formula  space group  case  functional  remark  formation enthalpy [eV]
TiZr2TaSe8  C2/m, No. 12  neutral Se monovacancy (V_Se) (site 4 of 4), 24-atom cell, from the pure elements  rVV10  -  3.2
Ga6Al2As3Sb5  Pm, No. 6  neutral As monovacancy (V_As) (site 3 of 3), 32-atom cell, from the pure elements  PBEsol  -  3.1
In4ClI3  Cmmm, No. 65  neutral In monovacancy (V_In) (next to 2 Cl and 4 I), 32-atom cell, from the pure elements  HSE06  doubtful: it includes the strain energy of another functional's geometry  0.8
Al5PAs2Sb2  R3m  neutral Cu interstitial, 40-atom cell, from the pure elements  LDA  doubtful: it includes the strain energy of another functional's geometry  1.3
Sr2Zn3Ga4Ge  P-4m2  neutral Ge-on-Ga antisite (site 3 of 3), 30-atom cell, from the pure elements  MACE-MPA-0 (machine-learned potential)  -  0.1
SrBPO5 (strontium borophosphate)  P3121, No. 152  neutral O monovacancy (V_O) (next to 1 B and 1 P), 24-atom cell, from the pure elements  HSE06  -  5.1
La6SnO12  R-3, No. 148  neutral La monovacancy (V_La), 38-atom cell, from the pure elements  r²SCAN  -  15.0
Ti2Ir2Sn  P4/mbm, No. 127  neutral Sn monovacancy (V_Sn), 30-atom cell, from the pure elements  r²SCAN  -  2.3
NaBe4As3  P4/mmm, No. 123  neutral interstitial H atom (H_i), 64-atom cell, from the pure elements  PBEsol  -  2.0
AgAsO3  R-3  neutral Ag-on-As antisite, 30-atom cell, from the pure elements  PBEsol  -  5.4
SnGe3S2Se2  Cm, No. 8  neutral antisite Ge on the Sn sublattice (Ge_Sn) (3-fold site), 32-atom cell, from the pure elements  r2SCAN+rVV10  -  0.6
HfMn4Ga  F-43m  neutral Hf vacancy, 24-atom cell, from the pure elements  r2SCAN+rVV10  -  4.2
Ag9ZnIn2  P4/mmm  neutral In vacancy, 24-atom cell, from the pure elements  PBEsol  -  1.1
VTa2NbC4  I-4m2, No. 119  neutral Nb monovacancy (v_Nb), 32-atom cell, from the pure elements  PET-OMat-S (machine-learned potential)  -  4.0
Ag4Zn2Al  Cmmm, No. 65  neutral Ag monovacancy (V_Ag) (10-fold site), 28-atom cell, from the pure elements  MACE-MPA-0 (machine-learned potential)  -  0.5
MgCd2Zn2Se5  R3m  neutral Cd vacancy (site 1 of 2), 40-atom cell, from the pure elements  PET-OMAD-S (machine-learned potential)  -  2.7